melt-quenched amorphous InGaZnO4 (quench rate 270 K/ps), O atom (neighbours Ga at 1.87 Å (which has 4 O), Ga at 1.89 Å (4 O), Ga at 2.04 Å (4 O); 2.21 Å from the defect) at an O vacancy holding two H (charge 0; as two H on metals; the missing O was bonded to 2 In and 2 Ga; nearest metals Ga at 1.8 Å, In at 2.1 Å, Ga at 2.4 Å, In at 2.5 Å and In at 3.6 Å) by r2SCAN ΔSCF (remark: not checked against measurements; a learned potential made the glass) → XPS chemical shift ΔEb of the O 1s level relative to its mean in the defect-free film 0.61 eV
low-cristobalite SiO2(101) with surface Si–CH3 species at an areal density of 4.9 nm⁻², O atom (in N2O; bonded to N, and to Si of the surface) of reacted N2O (turned into CH3N2O (with CH3 from the slab, on Si)), coverage 0.61 per nm² by HSE06 ΔSCF on r2SCAN+rVV10 geometries (remark: not checked against measurements; other products may be lower) → chemical shift ΔEb of the oxygen 1s binding energy relative to oxygen bonded to nitrogen in N2O vapour -4.75 eV